Calculated properties

HSE06 predicts that Bi on Se's site in zinc-blende ZnSe (space group F-43m) has a distance from the Bi atom to its nearest neighbour, Zn (charge +3) of 2.75 Å, a displacement of the Bi atom from the lattice site (charge +3) of 1.12 Å, a distance from the Bi atom to its nearest neighbour, Zn (charge +1) of 2.65 Å, a displacement of the Bi atom from the lattice site (charge +1) of 0.06 Å, a distance from the Bi atom to its nearest neighbour, Zn (charge 0) of 2.58 Å and a displacement of the Bi atom from the lattice site (charge 0) of 0.05 Å.